Computed values

Calculations on the complex formed by a silicon substitutional on indium and a phosphorus antisite on the indium site (Si_In–P_In) in cubic InP (F-43m, no. 216) (charge +2, spin 1/2, about Cs symmetry, nucleus: P with 1 P at 2.25 Å and 3 In at 2.63 to 2.66 Å, 4.29 Å from the atom with the most spin) with hybrid DFT (HSE06) (remark: the isotropic part lacks core polarization) yield an eigenvalue of A(³¹P) closest to zero of 42.2 MHz, a ³¹P hyperfine parameter A_yy (principal value of intermediate magnitude) of 48.8 MHz and a largest-magnitude eigenvalue of A(³¹P) of 115 MHz.